We ran transition-state theory on rev-vdW-DF2//r2SCAN+rVV10 on the reaction N-H* + ZrCp(NMe2)3 → N-Zr(C5H5)(NMe2)2* + HNMe2 (ZrCp(NMe2)3 = (cyclopentadienyl)tris(dimethylamido)zirconium) on amorphous Si3N4 with surface densities of 4.3 NH2 and 4.3 NH per nm² (surface cell area 1.16 nm², p = 10 Pa) (remark: this method missed its lab check on sticking probabilities; its edge-sharing tetrahedra may be unusually reactive; one patch of a glass that a learned potential made; the slab has a lower form) and found that its base-10 logarithm of the per-site net rate in s⁻¹ at 150 °C, assuming no competing reactions is 0.8, its base-10 logarithm of the per-site net rate in s⁻¹ at 250 °C, assuming no competing reactions is -0.2, its base-10 logarithm of the per-site net rate in s⁻¹ at 350 °C, assuming no competing reactions is -0.8 and its base-10 logarithm of the per-site net rate in s⁻¹ at 450 °C, assuming no competing reactions is -1.3.
When the reaction O-[C6H11]* + Ru(EtCp)2 → O-Ru(EtCp)* + [C6H11]EtCp (Ru(EtCp)2 = bis(ethylcyclopentadienyl)ruthenium) at a full inhibitor layer of 3-hexyne (bound by hexyne + H* → C6H11*; 2.5 per nm²), less one molecule per cell, on amorphous HfO2 with 6.7 OH per 100 Å² of surface (surface cell area 1.19 nm², p = 10 Pa) is calculated with transition-state theory on r2SCAN+rVV10 (remark: not checked against measurements; crowded by its periodic images; one patch of a glass that a learned potential made; with estimated vibrations), the base-10 logarithm of the per-site net rate in s⁻¹ at 150 °C, assuming no competing reactions is -31.5, the base-10 logarithm of the per-site net rate in s⁻¹ at 250 °C, assuming no competing reactions is -25.8 and the base-10 logarithm of the per-site net rate in s⁻¹ at 350 °C, assuming no competing reactions is -22.0.
When the reaction O-H* + HfCl4 → O-HfCl3* + HCl at a full inhibitor layer of aniline (bound by aniline + OH* → C6H6N* + H2O; 2.3 per nm²), less one molecule per cell, on hydroxylated m-ZrO2(-111) with 4.5 bridging OH/nm² (surface cell area 1.33 nm², p = 10 Pa) is calculated with transition-state theory on HSE06-D3(BJ)//r2SCAN+rVV10 (remark: not checked against measurements; from a constrained structure, not a true saddle; the separated products may be too high; the true top may be higher; with estimated vibrations), the base-10 logarithm of the per-site net rate in s⁻¹ at 150 °C, assuming no competing reactions is 1.3, the base-10 logarithm of the per-site net rate in s⁻¹ at 250 °C, assuming no competing reactions is 3.4 and the base-10 logarithm of the per-site net rate in s⁻¹ at 350 °C, assuming no competing reactions is 4.0.
We ran transition-state theory on optB88-vdW//r2SCAN+rVV10 on the reaction O-H* + Si(nPr)Cl3 → O-Si(nPr)Cl2* + HCl (Si(nPr)Cl3 = trichloro(propyl)silane) on methylated amorphous SiO2 (a model of SiOCH), with 2.8 Si-CH3 and 1.4 OH per nm² (1.45 nm² cell, gas at 10 Pa) (remark: r2SCAN+rVV10 missed its lab check on sticking probabilities; one patch of a glass that a learned potential made; the slab may have a lower form) and found that its base-10 logarithm of the per-site net rate in s⁻¹ at 150 °C, assuming no competing reactions is -6.5, its base-10 logarithm of the per-site net rate in s⁻¹ at 250 °C, assuming no competing reactions is -5.7, its base-10 logarithm of the per-site net rate in s⁻¹ at 350 °C, assuming no competing reactions is -5.1 and its base-10 logarithm of the per-site net rate in s⁻¹ at 450 °C, assuming no competing reactions is -4.7.
When the reaction O-H* + Mo(PhEt)2 → O-Mo(PhEt)(PhEt·H)* (Mo(PhEt)2 = bis(ethylbenzene)molybdenum) on amorphous Al2O3 with 7.2 OH per 100 Å² of surface (surface cell area 2.22 nm², p = 10 Pa) is calculated with transition-state theory on HSE06-D3(BJ)//r2SCAN+rVV10 (remark: r2SCAN+rVV10 missed its lab check on sticking probabilities; a lower path may exist; one patch of a glass that a learned potential made; other bonds change too; the product can fall back, so it assumes a further step that takes 1 s; the slab has a lower form), the base-10 logarithm of the per-site net rate in s⁻¹ at 150 °C, assuming no competing reactions is -6.7, the base-10 logarithm of the per-site net rate in s⁻¹ at 250 °C, assuming no competing reactions is -8.0, the base-10 logarithm of the per-site net rate in s⁻¹ at 350 °C, assuming no competing reactions is -9.3 and the base-10 logarithm of the per-site net rate in s⁻¹ at 450 °C, assuming no competing reactions is -10.2.
We ran transition-state theory on rev-vdW-DF2//r2SCAN+rVV10 on the reaction RuO4 → RuO3* + O* at a full inhibitor layer of (dimethylamino)dimethyl(octyl)silane (bound by SiMe2(nOct)(NMe2) → SiC12H28N* + ½ H2; 1.3 per nm²) on clean Cu(111) (surface cell area 1.48 nm², p = 10 Pa) (remark: not checked against measurements; the product can fall back, so it assumes a further step that takes 1 s; with estimated vibrations) and found that its base-10 logarithm of the per-site net rate in s⁻¹ at 150 °C, assuming no competing reactions is -9.5, its base-10 logarithm of the per-site net rate in s⁻¹ at 250 °C, assuming no competing reactions is -7.5 and its base-10 logarithm of the per-site net rate in s⁻¹ at 350 °C, assuming no competing reactions is -6.2.
When the reaction HfCp(OMe)3 → C8H13HfO3* + H* (by C-H scission; HfCp(OMe)3 = (cyclopentadienyl)trimethoxohafnium) at a full inhibitor layer of aniline (bound by aniline → C6H6N* + ½ H2; 2.0 per nm²), less one molecule per cell, on clean W(110) (surface cell area 1.48 nm², p = 10 Pa) is calculated with transition-state theory on r2SCAN+rVV10 (remark: not checked against measurements; with estimated vibrations), the base-10 logarithm of the per-site net rate in s⁻¹ at 150 °C, assuming no competing reactions is 4.1, the base-10 logarithm of the per-site net rate in s⁻¹ at 250 °C, assuming no competing reactions is 4.1 and the base-10 logarithm of the per-site net rate in s⁻¹ at 350 °C, assuming no competing reactions is 4.1.
When the reaction Ru(tmm)(CO)3 → Ru(tmm)(CO)2* + CO (Ru(tmm)(CO)3 = tricarbonyl(trimethylenemethane)ruthenium) at a full inhibitor layer of acetic acid (bound by AcOH + OH* → C2H3O2* + H2O; 3.4 per nm²) on amorphous WO3 with 4.1 OH per nm² (a model of tungsten's native oxide) (1.46 nm² cell, gas at 10 Pa) is calculated with transition-state theory on HSE06-D3(BJ)//r2SCAN+rVV10 (remark: not checked against measurements; from a constrained structure, not a true saddle; one patch of a glass that a learned potential made; with estimated vibrations), the base-10 logarithm of the per-site net rate in s⁻¹ at 150 °C, assuming no competing reactions is -12.4, the base-10 logarithm of the per-site net rate in s⁻¹ at 250 °C, assuming no competing reactions is -10.2 and the base-10 logarithm of the per-site net rate in s⁻¹ at 350 °C, assuming no competing reactions is -8.6.
When the reaction ZnEt2 → ZnEt* + Et* (ZnEt2 = diethylzinc) on clean TiN(100) (surface cell area 1.16 nm², p = 10 Pa) is calculated with transition-state theory on rev-vdW-DF2//r2SCAN+rVV10 (remark: this method missed its lab check on sticking probabilities; the product can fall back, so it assumes a further step that takes 1 s; with estimated vibrations), the base-10 logarithm of the per-site net rate in s⁻¹ at 150 °C, assuming no competing reactions is -10.0, the base-10 logarithm of the per-site net rate in s⁻¹ at 250 °C, assuming no competing reactions is -10.7, the base-10 logarithm of the per-site net rate in s⁻¹ at 350 °C, assuming no competing reactions is -11.1 and the base-10 logarithm of the per-site net rate in s⁻¹ at 450 °C, assuming no competing reactions is -11.4.
When the reaction Hf(NMe2)4 → C8H23HfN4* + H* (by C-H scission; Hf(NMe2)4 = tetrakis(dimethylamido)hafnium) at a full inhibitor layer of butanal (bound by butanal → C4H7O* + ½ H2; 5.9 per nm²) on clean Mo(110) (surface cell area 1.54 nm², p = 10 Pa) is calculated with transition-state theory on optB88-vdW//r2SCAN+rVV10 (remark: not checked against measurements; a higher saddle may lie on the way; a product has no bond to the surface, and might desorb; with estimated vibrations), the base-10 logarithm of the per-site net rate in s⁻¹ at 150 °C, assuming no competing reactions is -33.4, the base-10 logarithm of the per-site net rate in s⁻¹ at 250 °C, assuming no competing reactions is -28.2 and the base-10 logarithm of the per-site net rate in s⁻¹ at 350 °C, assuming no competing reactions is -24.6.
When the reaction RuCpEt(CO)2 → Ru(C5H5)Et(CO)* + CO* (RuCpEt(CO)2 = dicarbonyl(cyclopentadienyl)(ethyl)ruthenium) at a full inhibitor layer of butanethiol (bound by BuSH → C4H9S* + ½ H2; 5.7 per nm²) on clean Ru(0001) (surface cell area 1.57 nm², p = 10 Pa) is calculated with transition-state theory on r2SCAN+rVV10 (remark: not checked against measurements; a structure isn't fully relaxed; a surface atom is drawn up, over an unknown barrier; from a constrained structure, not a true saddle; the final products' energy is unknown; the inhibitors move aside, over an unknown barrier; with estimated vibrations), the base-10 logarithm of the per-site net rate in s⁻¹ at 150 °C, assuming no competing reactions is -62.6, the base-10 logarithm of the per-site net rate in s⁻¹ at 250 °C, assuming no competing reactions is -51.2 and the base-10 logarithm of the per-site net rate in s⁻¹ at 350 °C, assuming no competing reactions is -43.4.
When the reaction O-H* + HfCl4 → O-HfCl3* + HCl at a full inhibitor layer of butanethiol (bound by BuSH + OH* → C4H9S* + H2O; 5.7 per nm²), less one molecule per cell, on native cobalt oxide, modelled as wurtzite CoO(0001) with 5.7 bridging OH/nm² (surface cell area 1.40 nm², p = 10 Pa) is calculated with transition-state theory on optB88-vdW//r2SCAN+rVV10 (remark: not checked against measurements; from a constrained structure, not a true saddle; the top may be a constrained point on the way into the layer; this method nearly closes the oxide's gap; with estimated vibrations), the base-10 logarithm of the per-site net rate in s⁻¹ at 150 °C, assuming no competing reactions is -3.2, the base-10 logarithm of the per-site net rate in s⁻¹ at 250 °C, assuming no competing reactions is -2.7 and the base-10 logarithm of the per-site net rate in s⁻¹ at 350 °C, assuming no competing reactions is -2.3.